First-principles data

Task: estimate the DFT-r2SCAN result for Ce4Ni3Ga16 (space group P4/mmm).
Answer: magnetic moment per atom 0.00 μB/atom

Q: What does r2SCAN+U give for Zn3Mn9O16 (zinc manganese oxide) (space group P-4m2) (remark: the magnetic order is undecided)?
A: The magnetic moment per atom is 0.18 μB/atom.